{"compound": "trigonal TlMgUBr6", "space_group": "P-31c", "method": "r²SCAN+U", "Tl 6s electron count per atom (filled states)": 2.0, "DOS-weighted average of E − E_VBM over occupied Tl 6s states [eV]": -5.03, "Tl 6p electron count per atom (filled states)": 0.7, "U 6d electron count per atom (filled states)": 1.7, "U 5f electron count per atom (filled states)": 3.2, "DOS-weighted average of E − E_VBM over occupied U 5f states [eV]": -0.06}
{"compound": "monoclinic PtSb", "space_group": "P21/m", "method": "r2SCAN meta-GGA", "PDOS(EF) of platinum 5d orbitals per eV per atom of Pt": 0.27, "PDOS(EF) of antimony 5s orbitals per eV per atom of Sb": 0.081, "PDOS(EF) of antimony 5p orbitals per eV per atom of Sb": 0.41}